Calculated properties

crystal	space group	system	theory	remark	result
ZrB2	P6/mmm	AlB2-type structure, in shear on (11-22) along [-1-123], other stresses relaxed	PBEsol	the same calculation in r2SCAN missed its lab check	ideal shear strength (ISS) taken as the first peak in true stress 42.6 GPa
reaction HfCl(g) + e⁻ → Hf⁺(g) + Cl⁻(g) + e⁻	-	-	CCSD(T)//ωB97X-D3(BJ)	not checked against measurements; includes a large, rough spin-orbit shift; an atom's spin-orbit lowering may be too small	reaction threshold energy from thermochemistry at 0 K 8.02 eV
tetragonal (P42/nmc) phase of HfO₂ doped with Ni on 9.38% of cation sites, with 4.69% of the O sites vacant for charge compensation	-	zero pressure, one Hf₂₉Ni₃O₆₁ SQS	r2SCAN	the same calculation in r2SCAN+rVV10 missed its lab check; the tetragonal cell is distorted, and is tetragonal only on average	ΔE relative to the polar Pca2_1 phase -12.4 meV per formula unit
PdAl	P213	randomly placed Pd vacancies, 6.2 per 100 lattice sites, or 12% of the Pd sites	PBEsol	-	smallest nearest-neighbour separation between palladium atoms 2.90 Å; smallest separation between any palladium atom and its nearest aluminum neighbour 2.48 Å; smallest nearest-neighbour separation between aluminum atoms 2.75 Å
the reaction SiFI2* → SiFI* + I* on Si-terminated PtSi(011) (axes b < a < c)	-	-	r2SCAN+rVV10//rev-vdW-DF2	the same calculation in rev-vdW-DF2 missed its lab check; the saddle has no imaginary mode on a rigid slab	transition-state energy relative to the adsorbed reactant 0.09 eV
wurtzite GaN with Gd on 25% of the cation sites	-	stress-free, one quasi-random Ga36Gd12N48 cell, uniform polarization reversal through the layered hexagonal structure	HSE06 on r2SCAN+rVV10 geometries	4f levels left out	calculated band gap (at the transition state) 2.1 eV
amorphous In-Ga-Zn oxide (In:Ga:Zn = 2:2:1)	-	O atom (bonded to 1 In and 2 Ga; 2.33 Å from the defect) at interstitial H (charge +1; as a hydroxyl; nearest metals Ga at 2.5 Å, In at 2.7 Å, Ga at 2.8 Å, Zn at 2.8 Å and In at 2.9 Å)	LAK on r2SCAN geometries	such values missed their lab check; a learned potential made the glass; the sign means little, as η is near 1	¹⁷O NMR quadrupolar coupling parameter C_Q -4.70 MHz
Rh_2 cluster on monolayer MoSe₂	-	lowest-energy non-flat-lying structure	r2SCAN+rVV10	-	shortest Rh-Rh bond length in the cluster 2.32 Å; min. distance to a surface selenium atom 2.39 Å; Bader net charge on the supported cluster (positive = electron-deficient) 0.08 e; cluster-projected net spin moment, Hirshfeld scheme 3.3 μB; adhesion energy relative to the free cluster frozen in its supported geometry (positive = bound) 2.18 eV
amorphous SiO₂ dried to 1.4 free OH per nm², with strained Si atoms exposed	-	reaction SiH4 → SiH3* + H* (opening one of the surface's Si-O bonds), supercell area 1.45 nm², p_gas = 10 Pa	transition-state theory on ωB97M-V//r2SCAN+rVV10	r2SCAN+rVV10 missed its lab check on sticking probabilities; one patch of a glass that a learned potential made; the slab has a lower form	Arrhenius activation energy of the reaction from the adsorbed state at 250 °C 0.46 eV; log10 k_fwd (k_fwd in s⁻¹, adsorbed reactant) at 250 °C 6.6; log10(k_−1/s⁻¹) for the reverse step at 250 °C -2.4; log10 of the site-normalised forward rate (s⁻¹) at 250 °C, reverse step neglected -0.6
Al(111) with 3.6×10¹⁴ H/cm² on its terrace	-	etch step *AlH + *H → AlH2(g) (the Al is an adatom, and takes H from the terrace), cell area 1.10 nm²	r2SCAN+rVV10	not checked against measurements	E_rxn to the adsorbed product state -0.72 eV
the reactant complex of the gas-phase reaction Si(CH3)3(NHSi(CH3)3) + SiH3OH → Si(CH3)3(OSiH3) + Si(CH3)3(NH2)	-	singlet; second reactant: a molecular model of a lone silanol, in its smallest model; surface modeled: silica	PBE0-D3(BJ)//ωB97X-D3(BJ)	not checked against measurements	relative enthalpy at 298 K (vs. separated reactants) -33.5 kJ mol⁻¹
the aqueous cleavage of the Si-O bond of Si(OH)F2-OSiH3 (a cluster model of SiO2) by F⁻	-	no further explicit waters, etchant at 1 mol/L, associative path	r2SCAN-D4/SMD//B3LYP-D4	this method missed its lab check; with so few waters the separated reactants lie too high, so the etchant seems too reactive	ΔG‡ at 25 °C (maximum rise in G from the reactants or any prior minimum) 85.4 kJ mol⁻¹; log10 of the per-bond transition state theory rate in s⁻¹ at 25 °C in 1 M etchant -2.2
δ-AuSn	P6₃/mmc, No. 194	-	r2SCAN + spin-orbit coupling	not checked against measurements	ħ²ω_p² (Drude, E ∥ a) 54.6 eV²; squared Drude plasma frequency (ħω_p)² along c 44.0 eV²
Co	P63/mmc	cleavage through a sheet of Re on Co sites in the (0001) plane, 4.78 Re per nm² or 1 per 4 primitive cells of the plane, neutral cell, cut between atomic planes 1.98 Å apart	r2SCAN on rescaled PBEsol geometries	not checked against measurements	energy per unit cross-sectional area to cleave into two relaxed surfaces 4.61 J/m^2
elementary step cyclo[C(CH₂CH₃)(SiCl₃)CHCHCHCH]* → cyclo[C(CH₂CH₃)(SiCl₂)CHCHCHCH]* + Cl* on the Ni/Si-terminated NiSi(111) surface	-	-	rev-vdW-DF2	-	stretched Si-Cl bond length in the TS geometry (bond breaking) 2.41 Å; magnitude of the imaginary vibrational wavenumber at the saddle point, slab kept rigid 95 cm-1; net QTAIM charge on the adsorbate in the transition state -1.51 e; ZPE correction to Ea,fwd -0.03 eV
gas-phase dissociative electron attachment e⁻ + InMe2(OPh) → InMe(OPh) + CH3⁻	-	-	B2GP-PLYP-D3(BJ)//ωB97X-D3(BJ)	not checked against measurements	reaction threshold energy from thermochemistry at 0 K 2.65 eV
W-for-Si substitution at the (103)[010] symmetric tilt grain boundary in WSi₂ with the C11b structure	-	most favourable site, one antisite defect per 1.00 nm²	r2SCAN	-	nearest-neighbor W-Si distance from the antisite atom 2.54 Å; nearest-neighbor W-W separation around the W antisite 2.62 Å; q_Bader(W antisite) 0.31 e; Voronoi volume of the W antisite 14.0 Å^3
amorphous indium gallium zinc oxide with an atomic ratio of In:Ga:Zn = 1:3:6	-	H atom (neighbours Ga at 1.58 Å (which has 3 O), Zn at 2.02 Å (3 O), Zn at 2.12 Å (4 O); nearest O at 2.38 and 2.72 Å) at an O vacancy holding one H (charge 0; as H on metal; the missing O was bonded to 1 Ga and 3 Zn; nearest metals Ga at 1.8 Å, Zn at 2.0 Å, Zn at 2.0 Å, Zn at 2.6 Å and In at 3.3 Å)	HSE06 on r2SCAN geometries	a learned potential made the glass; this form is never the stable one in HSE06	l = 0 component of the spin population in the atom's PAW augmentation sphere 0.001 electrons
non-crystalline InGaZnO₄ formed by cooling at 3 kelvin per picosecond	-	Ga atom (with a share of the trapped electrons; neighbours O at 1.93, 2.02, 2.04 and 2.09 Å; nearest metal In at 2.76 Å; 3.01 Å from the defect) at interstitial H (charge -1; as a hydroxyl; nearest metals Zn at 2.3 Å, Zn at 2.5 Å, In at 2.6 Å, In at 2.6 Å and Ga at 3.0 Å)	HSE06 on r2SCAN geometries	such values missed their lab check; a learned potential made the glass; it may ionize in a larger cell; metals trap two of the electrons, and in HSE06 such forms are almost never as stable as charge +1	quadrupole interaction constant C_Q of the ⁷¹Ga nucleus -15.3 MHz; EFG tensor asymmetry 0.68
H-terminated Si(110) (one H per surface Si atom)	-	etch step (*Si)SiF3 + HF(g) + H2O(g) → *SiH + H2O(g) + SiF4(g) (HF breaking the last Si-Si back bond, with H2O as the proton's relay; once the site has reacted with 2 HF), in-plane cell area of 1.25 nm²	HSE06-D3(BJ)//r2SCAN+rVV10	its k-points omit Γ, so the gap may be too wide; may include the relief of strain in an etched pit	calculated thin-slab band gap including surface states after the reaction step and removal of any gaseous product 2.55 eV; position of the slab's highest occupied electronic level after the step and loss of any gaseous product (vacuum level set to zero) -5.59 eV; vacuum-aligned lowest unoccupied level of the product slab, free of gaseous products -3.03 eV
180° wall with an (100) wall plane in the polar o-phase (Pca2_1) of HfO₂	-	tetragonal motif and polar-layer registry both preserved, strains εaa = -1.5% and εbb = 0% transverse to the polarization	LDA on r2SCAN+rVV10 geometries	not checked against measurements	DW energy 256.8 mJ/m²; areal energy barrier for the whole domain wall to move by one step, oxygen not leaving its cation tetrahedron 101.0 mJ/m²
gas-phase reaction ZrBr₄⁻ → ZrBr₃ + Br⁻	-	-	ωB97M-V//ωB97X-D3(BJ)	not checked against measurements	reaction energy for dissociation at 0 K 2.76 eV
clean TiN(100) vs. a-Al₂O₃ with 7.2 OH/nm²	-	initial uptake of bis(ethylbenzene)molybdenum after the inhibitor 3-hexyne (100 Pa; a layer with a one-molecule gap in each cell wherever it stays), precursor partial pressure 10 Pa	transition-state theory on optB88-vdW//r2SCAN+rVV10 (no better than guessing on published processes)	r2SCAN+rVV10 missed its lab check on sticking probabilities; first steps on ideal surfaces, not a film's selectivity; one patch of a glass that a learned potential made; the limits are for a further step that takes 1 s or no time; the slab has a lower form; this approach missed its lab check on selectivity; uptake on Al2O3 may be too low; uptake on TiN(100) is rough	lower bound on log10 of the TiN(100):Al₂O₃ uptake-rate ratio at 150 °C -8.6; lower bound on log10 of the TiN(100):Al₂O₃ uptake-rate ratio at 250 °C -1.4; lower bound on log10 of the TiN(100):Al₂O₃ uptake-rate ratio at 350 °C -1.1; upper limit of lg(R_TiN(100)/R_Al₂O₃) at T = 150 °C -1.5; upper limit of lg(R_TiN(100)/R_Al₂O₃) at T = 250 °C 1.3; upper limit of lg(R_TiN(100)/R_Al₂O₃) at T = 350 °C 3.5
gas-phase dissociative ionization e⁻ + SeEtCl → SeCl + C2H5⁺ + 2 e⁻	-	-	r2SCAN-D4//ωB97X-D3(BJ)	not checked against measurements	reaction threshold energy from thermochemistry at 0 K 10.67 eV